We ran HSE on N replacing one Se atom in isolated 1L puckered SnSe (remark: such values missed their lab check) and found that its (+/-) thermodynamic transition level above the valence band edge is 0.37 eV, its (+/-) thermodynamic transition level below the conduction band edge is 1.23 eV and its (+1/-1) charge transition level relative to the vacuum level is -4.40 eV.
We ran HSE on nitrogen incorporated in place of oxygen in an amorphous oxide of In, Ga and Zn in the atomic ratio 2:1:1 (at an O site originally bonded to Zn at 1.91 Å, Zn at 1.95 Å, In at 2.18 Å, In at 2.28 Å) (remark: a learned potential made the glass; not checked against measurements, and a related check on crystals missed; one site in one model) and found that its (+/-) thermodynamic transition level above the valence band edge is 1.62 eV.
When Pd_Si in beta-silicon nitride (P63/m, No. 176) (in its lowest form at each charge) is calculated with HSE (remark: the spin is unsure; not checked against measurements), the (-/2-) thermodynamic transition level above the valence band edge is 2.68 eV, the pressure coefficient of ε(-1/-2) − EV is 11 meV/GPa and the pressure coefficient of the energy separation from the (-1/-2) level up to the CBM is 2 meV/GPa.
We ran r2SCAN with HSE06 band edges on interstitial Al in zinc-blende CdS (F-43m) (remark: a lower state may be missing; an unsure finite-size correction; the guest may have taken a host atom's site) and found that its (3+/+) thermodynamic transition level above the valence band edge is 1.80 eV and its (3+/+) thermodynamic transition level below the conduction band edge is 0.31 eV.
When substrate-free 1L 2H-WS2 with one F adatom is calculated with rev-vdW-DF2 (remark: such values missed their lab check), the (+/0) thermodynamic transition level above the valence band edge is 0.24 eV, the (+/0) thermodynamic transition level below the conduction band edge is 1.63 eV, the (+1/0) charge transition level relative to the vacuum level is -5.69 eV, the (0/-) thermodynamic transition level above the valence band edge is 0.86 eV, the (0/-) thermodynamic transition level below the conduction band edge is 1.00 eV and the (0/-1) charge transition level relative to the vacuum level is -5.07 eV.
We ran r²SCAN on Si_B in c-boron nitride (in its lowest form at each charge) (remark: one charge would lose its carrier to a band; not checked against measurements) and found that its (+/-) thermodynamic transition level above the valence band edge is 5.09 eV, its pressure coefficient of ε(+1/-1) − EV is 11 meV/GPa and its pressure coefficient of the energy separation from the (+1/-1) level up to the CBM is -8 meV/GPa.
When substitutional defect Si_In in an unsupported InSe sheet one monolayer thick is calculated with rev-vdW-DF2 (remark: a shallow level, mostly set by the cell's size; depends on the cell's size; such values missed their lab check), the (+/0) thermodynamic transition level above the valence band edge is 1.09 eV, the (+/0) thermodynamic transition level below the conduction band edge is 0.37 eV and the (+1/0) charge transition level relative to the vacuum level is -5.06 eV.
We ran G0W0@r2SCAN + r2SCAN relaxation energies on Ru_i in m-hafnia (remark: a lower state may be missing; less sure for a partly filled d or f shell; the host's gap may be too narrow; not converged with the cell's size; not checked against measurements) and found that its (2+/+) thermodynamic transition level above the valence band edge is 2.79 eV, its (+/0) thermodynamic transition level above the valence band edge is 3.93 eV and its (0/2-) thermodynamic transition level above the valence band edge is 5.00 eV.
We ran G0W0@r2SCAN + r2SCAN relaxation energies on Cu_Zr in ferroelectric orthorhombic zirconium dioxide (remark: less sure for a partly filled d or f shell; the host's gap may be too narrow; not converged with the cell's size; not checked against measurements) and found that its (2-/3-) thermodynamic transition level above the valence band edge is 4.19 eV.
When I_C in 4H-silicon carbide (P63mc, No. 186) (on the 2b site with 4 Si neighbours at a mean 1.88 Å) is calculated with DD-RSH-CAM, the (3+/2+) thermodynamic transition level above the valence band edge is 1.86 eV, the (3+/2+) thermodynamic transition level below the conduction band edge is 1.48 eV, the (0/-) thermodynamic transition level above the valence band edge is 2.89 eV and the (0/-) thermodynamic transition level below the conduction band edge is 0.45 eV.
When a vanadium-on-Zr substitution in ordered PbZr0.5Ti0.5O3 (R3m, No. 160) is calculated with HSE (remark: less sure for a partly filled d or f shell; a charge may not be stable; the carriers may be the host's own; the host's gap is unsure; this method missed its lab check), the (2-/3-) thermodynamic transition level above the valence band edge is 3.17 eV and the (2-/3-) thermodynamic transition level below the conduction band edge is 0.76 eV.
When O_P in free-standing monolayer phosphorene is calculated with r2SCAN+rVV10 (remark: such values missed their lab check), the (+/0) thermodynamic transition level above the valence band edge is -0.28 eV, the (+/0) thermodynamic transition level below the conduction band edge is 1.31 eV, the (+1/0) charge transition level relative to the vacuum level is -5.47 eV, the (0/-) thermodynamic transition level above the valence band edge is 0.80 eV, the (0/-) thermodynamic transition level below the conduction band edge is 0.24 eV and the (0/-1) charge transition level relative to the vacuum level is -4.40 eV.
We ran HSE on Mn_Ga in GaAs (gallium(III) arsenide) (in its lowest form at each charge) and found that its (0/-) thermodynamic transition level above the valence band edge is 0.07 eV, its pressure coefficient of ε(0/-1) − EV is 4 meV/GPa and its pressure coefficient of the energy separation from the (0/-1) level up to the CBM is 113 meV/GPa. When GaAs (F-43m) is measured, the defect level above the valence band is 110 meV (for Mn, acceptor, approximate).
When N on O's site in amorphous Ga-Zn oxide (Ga:Zn = 5:1) (at an O site originally bonded to Ga at 1.81 Å, Ga at 1.84 Å, Zn at 2.08 Å) is calculated with HSE (remark: a learned potential made the glass; not checked against measurements, and a related check on crystals missed; one site in one model), the (+/-) thermodynamic transition level above the valence band edge is 1.73 eV.
When an adatom of H on free-standing puckered monolayer GeSe is calculated with dielectric-dependent range-separated hybrid r2SCAN (remark: one charge is never the lowest in HSE06 (negative U); such values missed their lab check), the (+/0) thermodynamic transition level above the valence band edge is 1.50 eV, the (+/0) thermodynamic transition level below the conduction band edge is 1.16 eV, the (+1/0) charge transition level relative to the vacuum level is -4.02 eV, the (0/-) thermodynamic transition level above the valence band edge is 1.19 eV, the (0/-) thermodynamic transition level below the conduction band edge is 1.47 eV and the (0/-1) charge transition level relative to the vacuum level is -4.33 eV.
We ran rev-vdW-DF2 on a vacancy of S beside a vacancy of S across the layer in free-standing monolayer 2H-MoS2 (remark: such values missed their lab check) and found that its (0/-) thermodynamic transition level above the valence band edge is 1.53 eV, its (0/-) thermodynamic transition level below the conduction band edge is 0.19 eV and its (0/-1) charge transition level relative to the vacuum level is -4.63 eV.